Computed values

the gas-phase dissociative ionization e⁻ + SiH2(NHtBu)2 → SiH(NHtBu)2 + H⁺ + 2 e⁻; r²SCAN-D4//ωB97X-D3(BJ) (remark: not checked against measurements); thermochemical threshold energy at 0 K 17.36 eV
PH₃ adsorbed on the clean β-Ga₂O₃(010) surface, adsorbed as the whole molecule, 0.73 per square nanometre; r²SCAN+rVV10 (remark: the surface is metastable, as it has a lower form); shortest bond from adsorbate P to surface Ga 2.42 Å; largest change in P-H bond length on adsorption -0.020 Å
amorphous Al₂O₃ film on amorphous InGa₃Zn₂O₈, Ga atom (bonded to 4 O at 1.81 to 1.90 Å; 0.5 Å into the amorphous InGa3Zn2O8 from the interface) in a stack; HSE06 (remark: one small model of the interface); intrinsic-atomic-orbital (IAO) charge of Ga (ground state) 1.08 e
gas-phase dissociative ionization e⁻ + InMe(OMe)2 → InMe(OMe)⁺ + OCH3 + 2 e⁻; ωB97M-V//ωB97X-D3(BJ) (remark: not checked against measurements); thermochemical threshold energy at 0 K 9.63 eV
gaseous Cr(CO)6, name: hexacarbonylchromium; ωB97M-V//ωB97X-D3(BJ); C 2p share of the extra electron's orbital in the relaxed anion 48 %; O 2p share of the extra electron's orbital in the relaxed anion 25 %; Cr 3d share of the extra electron's orbital in the relaxed anion 15 %; C 2s share of the extra electron's orbital in the relaxed anion 6 %; share of the extra electron's orbital in the relaxed anion that lies outside the free atoms' occupied shells 6 %; root-mean-square radius of the extra electron's orbital in the relaxed anion 2.1 Å
amorphous InGaZnO4 (cooled at 3 K/ps), O atom (bonded to 1 In, 1 Ga and 1 Zn; 3.06 Å from the defect) at an O vacancy (charge +2; the missing O was bonded to 3 In; nearest metals In at 2.2 Å, In at 2.3 Å, In at 2.4 Å, Zn at 2.8 Å and Ga at 3.4 Å); r2SCAN (remark: not checked against measurements; a learned potential made the glass; includes a lasting rearrangement of the glass; without the cell's charged background, about 0.2 eV higher per unit of positive charge; with the core hole its sign may differ); initial-state O 1s binding-energy shift (relative to its element's mean in the defect-free film) -0.14 eV; initial-state O 1s binding-energy shift (relative to the same atom without the defect) 0.15 eV
H₃PO₄-assisted hydrolysis of the Si–O bond in Si(OH)₃-OZr(OH)₃ (zirconium silicate cluster model) in aqueous solution, 3 additional explicit water molecules, 1 M etchant, associative mechanism; ωB97M-V/SMD//B3LYP-D4 (remark: this method missed its lab check; includes the metal's uptake of water; the metal may hold too few waters; forms with a further bridge, which can be much lower, were left out); electronic energy of the reactant complex relative to the separated reactants -159.5 kJ/mol; electronic energy of the first transition state relative to the separated reactants (Si-O forms) -83.7 kJ/mol; electronic energy of the first intermediate relative to the separated reactants (adduct) -92.6 kJ/mol; electronic energy of the second transition state relative to the separated reactants (H transfer) -87.1 kJ/mol; electronic energy of the second intermediate relative to the separated reactants (adduct) -94.7 kJ/mol; electronic energy of the third transition state relative to the separated reactants (Si-O breaks) -81.1 kJ/mol
a-In–Ga–Zn–O with cation ratio In:Ga:Zn = 3:2:1, O atom (bonded to 2 In and 1 Zn; 3.34 Å from the defect) at interstitial H (charge -1; as H on metal; nearest metals Zn at 1.8 Å, In at 1.9 Å, Ga at 2.9 Å, Zn at 3.1 Å and In at 3.1 Å); r2SCAN (remark: such values missed their lab check; a learned potential made the glass; usually not the lowest form at this charge); quadrupole coupling C_Q of ¹⁷O 5.07 MHz; field-gradient asymmetry η 0.07
an isolated pair of neutral P and Fe atoms, lowest electronic state found, classical scattering by the repulsive part of the potential, by centre-of-mass energy; scalar-relativistic CCSD(T) (remark: not checked against measurements; a point of its curve is missing); momentum-transfer cross section (at 100 eV) 2.90 Å²; momentum-transfer cross section (at 300 eV) 1.77 Å²; momentum-transfer cross section (at 1000 eV) 0.876 Å²; momentum-transfer cross section (at 3000 eV) 0.403 Å²
MoO(CH₂CHCH₂)* → MoO* + CH₂CHCH₂* on Mo(321); optB88-vdW//rev-vdW-DF2 (remark: the same calculation in rev-vdW-DF2 missed its lab check); activation barrier from the adsorbed reactant 0.50 eV
hydroxylated α-quartz SiO₂(0001) with 9.7 geminal silanols per nm², etch step (*O)2Si(OH)2 + H2O(g) → (*O)Si(OH)3 + *OH (H2O breaking the Si-O back bond), periodic surface cell, 1.44 nm² in area; r²SCAN+rVV10 (remark: this method missed its lab check on barriers); activation barrier (from the adsorbed state) 1.89 eV; transition-state energy (relative to the separated reactants) 1.36 eV; reverse barrier 1.12 eV
amorphous In-Ga-Zn oxide (In:Ga:Zn = 1:3:6), O atom (neighbours Ga at 1.90 Å (which has 4 O), Zn at 1.99 Å (4 O), Zn at 2.02 Å (4 O), Zn at 2.10 Å (5 O)), defect-free, quenched sample 4, 1 eV broadening, energy scale calibrated to ZnO's measured peak; r²SCAN with half a core hole (remark: such values missed their lab check; a learned potential made the glass); onset of the O K-edge absorption (where the cross-section reaches 0.25 Mb) 532.19 eV; centroid of the O K-edge absorption (over 528 to 548 eV) 539.05 eV; peak energy of the O K-edge absorption (1st of 2 peaks) 535.6 eV; peak energy of the O K-edge absorption (2nd of 2 peaks) 538.2 eV
otherwise pristine 2×1-reconstructed silicon (001) surface, band of the bend of GeH bonded to three Si (2 modes per cell) at the reacting site before the step H* + H* → H2(g) (at the two atoms of one dimer (Si-H and Ge-H)), computational cell 2.4 nm² in area; PBEsol (remark: not checked against measurements; rough, from few k-points); infrared intensity (per cell, summed over both in-plane directions) 370 km/mol
gas-phase dissociative electron attachment e⁻ + InH2(tBu) → InH(tBu)⁻ + H; ωB97M-V//ωB97X-D3(BJ) (remark: not checked against measurements); thermochemical threshold energy at 0 K 1.58 eV
an adlayer of C6H6 on Mo/N-terminated β-Mo2N(001), 1.08 nm² cell; optB88-vdW//rev-vdW-DF2 (remark: not checked against measurements; at best metastable in rev-vdW-DF2; a forced packing, past saturation); mean adsorption energy per adsorbate (negative if bound) (3.7 per nm²) -0.64 eV
a single W adatom on Ta(110) with Si in a quarter of its top layer; transition-state theory on RPBE with r²SCAN+rVV10's prefactor (remark: not checked against measurements; the adatom is metastable, as it's lower once it enters or rearranges the surface; the added element's arrangement is assumed); rate per path of hopping in the easiest direction (25 °C) 7.1e-16 s⁻¹; rate per path of hopping in the easiest direction (100 °C) 2.7e-10 s⁻¹; rate per path of hopping in the easiest direction (250 °C) 0.00062 s⁻¹; rate per path of hopping in the easiest direction (400 °C) 2.1 s⁻¹
loss of one H atom from adsorbed CHNH to the N/Ti-terminated TiN(100) surface, leaving HCN* and H*; r²SCAN+rVV10//rev-vdW-DF2 (remark: the same calculation in rev-vdW-DF2 missed its lab check); activation barrier from the adsorbed reactant 1.59 eV
4H-SiC, carbon vacancy, 4H polytype, charge +2, on the C site with 4 Si at 1.89 Å, atom: Si with 3 C at 1.85 Å, 2.0 Å from the defect; PBEsol ΔSCF on r²SCAN geometries (remark: such values missed their lab check; the frozen core may make Si's shifts 10 to 20% too large); core-level Si 2p binding-energy shift (relative to the same site in the perfect crystal) 0.92 eV; core-level Si 2p binding-energy shift (relative to the mean over Si's sites in the perfect crystal) 0.94 eV
scandium–platinum neutral-atom pair in isolation, b = 0 trajectory on the lowest electronic state found, as a function of relative translational energy; scalar-relativistic PBE0 (remark: not checked against measurements; lacks spin-orbit coupling, which matters here); distance of closest approach (at 1 eV) 1.647 Å; distance of closest approach (at 3 eV) 1.594 Å; distance of closest approach (at 10 eV) 1.474 Å; distance of closest approach (at 30 eV) 1.302 Å; distance of closest approach (at 100 eV) 1.070 Å
first saddle point along the Si–O bond-breaking path for Si(OH)₃-OSiH₃ (SiO₂ cluster model) + H2O in the aqueous phase, 6 further explicit waters, in pure water, associative path; at this point: Si-O forms and H transfer; ωB97M-V/SMD//B3LYP-D4; Si-O Wiberg bond order (bond to the leaving group) 0.54; intrinsic atomic orbital charge on the central Si 1.86 e; intrinsic atomic orbital charge on the leaving O -1.01 e; Si-O Wiberg bond order (forming bond) 0.47
H at the Σ5 (001) twist grain boundary in fcc Rh, one solute atom per 0.72 nm²; RPBE (remark: only its sign in r2SCAN was checked against measurements); Rice-Wang change in the work of separation per solute atom (negative if embrittling) (solute at its most stable site on either fracture surface) -0.51 eV
gaseous Sb(SiH3), name: (silyl)antimony; PBE0-D3(BJ)//ωB97X-D3(BJ) (remark: not checked against measurements); vertical ionization energy 8.41 eV; adiabatic ionization energy 8.28 eV; vertical electron affinity 1.53 eV; adiabatic electron affinity 1.64 eV; anion vertical detachment energy 1.70 eV
amorphous SiO2 with one OH group to six Si (modelled as Si36O75H6), reaction Si-OH + HF → Si-F + H2O of one molecule with one Si-OH bond, mean over 3 typical bonds; r²SCAN on r²SCAN+rVV10 geometries (remark: the same calculation in r2SCAN+rVV10 missed its lab check on reaction energies; the glass is a bond-switching model); reaction energy (from the free gas and the empty glass, with the by-product removed to the gas, negative if favourable) -0.33 eV
Gd-substituted wurtzite AlN (16.7% cation-site substitution), (0001) monodomain film, in-plane biaxial strain 0%, a single quasi-random Al₄₀Gd₈N₄₈ configuration; PBEsol (remark: not checked against measurements); elastic constant C11 293 GPa; elastic constant C12 132 GPa; elastic constant C13 114 GPa; elastic constant C33 276 GPa; elastic constant C44 85 GPa
polar orthorhombic (Pca21) Hf0.5Zr0.5O2 with Yb on 12.5% of the cation sites and compensating vacancies on 3.12% of the O sites, stress-free, one quasi-random Hf14Zr14Yb4O62 cell, uniform polarization reversal with oxygen crossing the cation planes, through Pbcm; PBEsol (remark: the same calculation in r2SCAN+rVV10 missed its lab check; real films switch at far lower fields); intrinsic coercive field from the path's steepest slope (forward) 24.5 MV/cm; intrinsic coercive field from the path's steepest slope (backward) 31.0 MV/cm
Co (0001), bare, reaction butanal → C4H7O* + H* (by C-H scission), supercell area 0.84 nm², p_gas = 10 Pa; transition-state theory on optB88-vdW//r²SCAN+rVV10 (remark: r2SCAN+rVV10 missed its lab check on sticking probabilities; assumes that the H is carried off); log10 of the net rate per site in s⁻¹, ignoring competing reactions (150 °C) 4.5; log10 of the net rate per site in s⁻¹, ignoring competing reactions (250 °C) 4.4; log10 of the net rate per site in s⁻¹, ignoring competing reactions (350 °C) 4.4; log10 of the net rate per site in s⁻¹, ignoring competing reactions (450 °C) 4.3
gas-phase ion-pair formation e⁻ + GeH(OMe)3 → GeH(OMe)2⁻ + OCH3⁺ (rearranged) + e⁻; B2GP-PLYP-D3(BJ)//ωB97X-D3(BJ) (remark: not checked against measurements); thermochemical threshold energy at 0 K 9.07 eV
exchange reaction HfCl₄(g) + Zn(C₂H₅)₂(g) → Hf(C₂H₅)Cl₃(g) + Zn(C₂H₅)Cl(g); ωB97M-V//ωB97X-D3(BJ) (remark: not checked against measurements; the saddle lies below the separated products; part of the path wasn't followed, so the barrier may be higher); transition-state enthalpy at 298 K (relative to the separated reactants, singlet path) -24.9 kJ/mol
CH₂C* dissociation to CH₂* + C* over the Si-terminated C54-TiSi₂(111) slab; optB88-vdW//rev-vdW-DF2 (remark: the same calculation in rev-vdW-DF2 missed its lab check); activation barrier from the adsorbed reactant 1.26 eV
the aqueous cleavage of the Si-N bond of Si(CH3)2(NH2)-NHSiH3 (a cluster model of SiCN) by HF2⁻, 3 further explicit waters, etchant at 1 mol/L, associative path; ωB97M-V/SMD//B3LYP-D4 (remark: this method missed its lab check; the change with temperature is unreliable; probably overstates the barrier, as another protonated group would leave first; ωB97M-V's Si-N barriers are far below those from measured etch rates); Gibbs energy barrier at 80 °C (largest rise from the reactants or any minimum reached first) 80.3 kJ/mol; log10 of the Eyring rate per bond in s⁻¹ (80 °C, 1 mol/L of etchant) 1.0
a-In–Ga–Zn–O with cation ratio In:Ga:Zn = 4:1:1, O atom (neighbours Zn at 1.96 Å (which has 4 O), In at 2.02 Å (5 O), In at 2.12 Å (6 O)), defect-free, melt-quenched sample 2, broadened by 1 eV, energy scale aligned to the experimental peak of ZnO; r²SCAN with half a core hole (remark: not checked against measurements; a learned potential made the glass); peak cross-section of the O K-edge absorption (1st of 3 peaks) 1.18 Mb; peak cross-section of the O K-edge absorption (2nd of 3 peaks) 0.61 Mb; peak cross-section of the O K-edge absorption (3rd of 3 peaks) 0.74 Mb
F⁻-induced Si–H bond scission in the SiGe model cluster Si(GeH₃)F₂–H in water, 3 additional explicit water molecules, 1 M etchant, associative mechanism; ωB97M-V/SMD//B3LYP-D4 (remark: this method missed its lab check); Gibbs energy of the fourth transition state relative to the separated reactants (Si-H breaks and 3 H transfers, 25 °C) 68.3 kJ/mol; Gibbs energy of the product complex relative to the separated reactants (25 °C) -106.2 kJ/mol